Computed values

We ran r2SCAN+rVV10 on the Wulff shape of rutile (P42/mnm) GeO2 (bare, built from the faces (001), (100), (101), (110)) (remark: not checked against measurements) and found that its proportion of the surface exposed as (110) faces is 35 %, its proportion of the surface exposed as (101) faces is 36 %, its proportion of the surface exposed as (100) faces is 29 % and its proportion of the surface exposed as (001) faces is 0.0 %.